Calculated properties

We ran PBE on the neutral point defect v_N (site 4 of 4) in SiGe₂N₄ in P2₁/m (cell size N_atoms = 28) (remark: doubtful: the moment doesn't fit the electron count, so bands are partly filled on this k-mesh) and found that its net spin magnetization integrated over the cell is 0.729 Bohr magnetons and its largest on-site spin moment is 0.101 Bohr magnetons.
We ran PBE on In substituting for Zr in a sheet of HfZrN2Cl2 (1 in 4) and found that its net spin magnetization integrated over the cell is 1 Bohr magnetons and its largest on-site spin moment is 0.224 Bohr magnetons.
We ran PBEsol on the point defect Mo_Ta (site 1 of 3) in Ta₃NbN₄O₄ in Cm (1 out of 12) and found that its net spin magnetization integrated over the cell is 1 Bohr magnetons.
When the point defect Mn_Cd in CdHgS₂ in Cm (12.5% Mn doping, +0.8% biaxial strain in the (101̄0) plane) is calculated with PBEsol, the net spin magnetization integrated over the cell is 4.985 Bohr magnetons and the largest on-site spin moment is 4.146 Bohr magnetons.
We ran r2SCAN on the point defect Au_Co in HfCoNiSi₂ in C2/m (1 out of 6) (remark: doubtful) and found that its net spin magnetization integrated over the cell is 5.47 Bohr magnetons.
We ran r2SCAN on a neutral K vacancy (4-fold site) in K3TaO8 in I-42m (24-atom cell) and found that its net spin magnetization integrated over the cell is 0.999 Bohr magnetons and its largest on-site spin moment is 0.109 Bohr magnetons.
When Sb substituting for Se (site 4 of 5) in W3MoS3Se5 in P3m1 (1 in 15) is calculated with PBE+D3(BJ) (remark: doubtful), the net spin magnetization integrated over the cell is 0.145 Bohr magnetons and the largest on-site spin moment is 0.021 Bohr magnetons.
We ran PBE on the point defect Hg_Al in In₂GaAlO₆ in P6̄m2 (1 out of 4) (remark: doubtful: the moment doesn't fit the electron count, so bands are partly filled on this k-mesh) and found that its net spin magnetization integrated over the cell is 0.876 Bohr magnetons and its largest on-site spin moment is 0.181 Bohr magnetons.
When Cr substituting for Rh in MgRh2O4 in I41/amd (1 in 8) is calculated with r2SCAN, the net spin magnetization integrated over the cell is 3 Bohr magnetons and the largest on-site spin moment is 2.863 Bohr magnetons.
We ran r2SCAN on the neutral point defect v_Al in AlGa₂N₃ in Imm2 (cell size N_atoms = 30) and found that its net spin magnetization integrated over the cell is 3 Bohr magnetons and its largest on-site spin moment is 0.503 Bohr magnetons.
When the point defect In_Zn in Zn₄SeS₃ in P4̄3m (1 out of 16) is calculated with r2SCAN, the net spin magnetization integrated over the cell is 0.926 Bohr magnetons and the largest on-site spin moment is 0.166 Bohr magnetons.
When the neutral point defect v_Ge in Heusler FeCo₂Ge in Fm3̄m (cell size N_atoms = 32) is calculated with PBEsol, the net spin magnetization integrated over the cell is 42.99 Bohr magnetons and the largest on-site spin moment is 2.821 Bohr magnetons.
When the point defect Zn_Al in YScAlN₃ in P3m1 (1 out of 4) is calculated with PBE (remark: doubtful: the moment doesn't fit the electron count, so bands are partly filled on this k-mesh), the net spin magnetization integrated over the cell is 0.696 Bohr magnetons and the largest on-site spin moment is 0.104 Bohr magnetons.
We ran r2SCAN on the neutral point defect v_Al (site 2 of 2) in ScAl₂InO₆ in R3 (cell size N_atoms = 40) and found that its net spin magnetization integrated over the cell is 3 Bohr magnetons and its largest on-site spin moment is 0.500 Bohr magnetons.
We ran mBJ on the neutral point defect v_Ga in GaAl₃O₆ in R3 (cell size N_atoms = 40) and found that its net spin magnetization integrated over the cell is 3 Bohr magnetons and its largest on-site spin moment is 0.717 Bohr magnetons.
We ran PBEsol on a neutral Sc vacancy (site 1 of 3) in YSc3AlN5 in Cm (50-atom cell) and found that its net spin magnetization integrated over the cell is 0.973 Bohr magnetons and its largest on-site spin moment is 0.188 Bohr magnetons.